Simulation summary

LiO2Ti in R3m / r2SCAN meta-GGA / ΔHf: -2.76 eV per atom
MoSSe in P-3m1, +0.8% biaxial strain in the (0001) plane / GFN1-xTB (tight binding) (remark: doubtful: it relaxed to a cell whose proportions differ from the given one's by over 8%) / conduction-band effective mass: 0.79 m0